Computed values

At the r2SCAN+rVV10 level, LaO(O2) (C2/m) shows a shear modulus of 40 GPa and a Young's modulus of 107 GPa.
According to r2SCAN+rVV10, CdI2-type SiS2 has a shear modulus of 32 GPa and a Young's modulus of 79 GPa.